Within HSE06+D3, trigonal WMo2S14 (tungsten molybdenum sulfide) in P312 is found to have a formation energy from the elements of -0.5 eV atom⁻¹.

Neutral Va_Pt in TiNiSi-type LaPtSn in Pnma (Pt-rich conditions) was studied in DFT (r2SCAN), where its defect formation energy equals 2.5 eV.

Within DFT (r2SCAN), tetragonal Ir2ZnGe2 (iridium zinc germanide) in P-4c2 is found to have a net spin moment of 0.0 μ_B/atom.

monoclinic Cs2Hg3C22 (cesium mercury carbide) in P2/m was studied in a learned potential, on slabs that it relaxed and DFT didn't, where its average surface energy of the equilibrium crystal shape from slabs relaxed with a machine-learned potential rather than DFT equals 0.59 J/m^2, its fractional contribution of the dominant facet family to the Wulff surface area, using MLFF-relaxed rather than DFT-relaxed slabs equals 74 %, its flatness of the Wulff polyhedron based on surface slabs relaxed only with a machine-learned force field equals 8.61, its equilibrium crystal shape (ECS) elongation from MLFF-relaxed slabs without DFT relaxation equals 1.03 and its sphericity Ψ of the Wulff construction from slabs optimized with a machine-learned interatomic potential and not with DFT equals 0.48.

monoclinic antimony pentafluoride in C2/c was studied in r2SCAN+rVV10, where its volumetric mass density equals 4.49 g/cm3, its energy above the convex hull of competing phases equals -284 meV per atom and its E_coh equals 3.64 eV atom⁻¹.

monoclinic MgBe4TeSe4 in P2_1 was studied in hybrid DFT (HSE06), where its calculated minimum direct energy gap equals 4.10 eV and its calculated band gap with SOC equals 3.74 eV.

Within the RPA on formation and cohesion (on r2SCAN's orbitals), monoclinic zirconium(IV) nitride in C2/m (remark: from hcp Zr) is found to have a RPA energy of formation ΔEf of -1.63 eV atom⁻¹.

Within DFT (r2SCAN), trigonal B16C9N13 in P-3 is found to have a net spin moment of 0.0 μ_B/atom.

Within DFT (r2SCAN), layered alpha-lithium aluminate is found to have a formation energy from the elements of -3.0 eV atom⁻¹. Measurements on LiAlO2 (phase not stated) find a formation enthalpy of -1189.6 kJ/mol (298 K).

cubic Cd30SiSe32 in P-43m was studied in r2SCAN+rVV10, where its volumetric mass density equals 5.54 g/cm3, its energy above the convex hull of competing phases equals 34 meV per atom and its E_coh equals 2.77 eV atom⁻¹.

Within DFT (r2SCAN), hexagonal LaPd3Be2 intermetallic in P6/mmm is found to have a formation energy from the elements of -0.7 eV atom⁻¹.

rock-salt magnesium sulfide in Fm-3m was studied in DFT (r2SCAN), where its net spin moment equals 0.0 μ_B/atom.

Within DFT-PBEsol, hexagonal Zr5As3O(10-12) surface in P6_3/mcm is found to have a specific surface energy of 1.5 J/m^2.

Within DFT (r2SCAN), rhombohedral AgPaO3 (silver protactinium oxide) in R-3c is found to have a shear modulus G of 45 GPa and a Young's modulus E of 122 GPa.

orthorhombic NiRh2 intermetallic in Immm was studied in DFT (r2SCAN), where its shear modulus G equals 115 GPa and its Young's modulus E equals 296 GPa.

monoclinic OsSi2P4(1 1 -2) surface in Pc was studied in DFT (r2SCAN) (remark: may be polar), where its specific surface energy equals 1.6 J/m^2.

Within DFT (r2SCAN), a (0001)-oriented surface of trigonal V36Au12C25 (vanadium gold carbide) in P31m is found to have a non-dissociative H2O adsorption energy with the r2SCAN functional of -0.25 eV.

Within DFT (r2SCAN), orthorhombic BeGe2O5 in Pnnm is found to have a net spin moment of 0.0 μ_B/atom.

A (2 1 0)-oriented surface of orthorhombic Tc2P (technetium phosphide) in Pnma was studied in DFT (r2SCAN), where its WF equals 4.8 eV.

orthorhombic K3Mn2H2Cl5 in Immm was studied in r2SCAN+rVV10, where its net spin moment equals 0.0 μ_B/atom.

tetragonal Pd3As (palladium arsenide) in I-4 was studied in B3LYP, where its net spin moment equals 0.0 μ_B/atom.

Within r2SCAN+U, triclinic AlTiO3 (aluminum titanium oxide) in P-1 is found to have a largest site-resolved magnetic moment of 0.68 Bohr magnetons, a Js of 0.00 T and an energy of the lowest non-ferromagnetic order relative to the ferromagnetic state of -1 meV per magnetic atom.

Within r2SCAN+rVV10, CdBeS2 in Pca21 is found to have a net spin moment of 0.0 μ_B/atom.

Within r2SCAN+rVV10, monoclinic Bi8PdO8Br12(1 1 -2) surface in C2/m (remark: perhaps lowered by a distortion) is found to have a specific surface energy of 0.4 J/m^2.